First-principles data

Crystal	Symmetry	System	Theory	Result
Co5PdAl6	Cmmm, No. 65	ε_[010] = +1.5%, uniaxial	MS-B86bl	density of states within about 0.4 eV of the Fermi energy 0.375 states/eV per atom; spin polarization near the Fermi level 49.83 %; maximum site-projected spin moment 0.634 μB
HfRuGe	Pnma, No. 62	(100) plane strained biaxially by -1%	SOGGA	density of states within about 0.4 eV of the Fermi energy 0.456 states/eV per atom